compound	space group	system	theory	remark	E_surf [J/m2]
InSbSe	Pm, no. 6	(102) slab	r2SCAN+rVV10	may be polar	0.33
CsCl-type barium monosulfide	-	(211) slab	r2SCAN+rVV10	-	0.62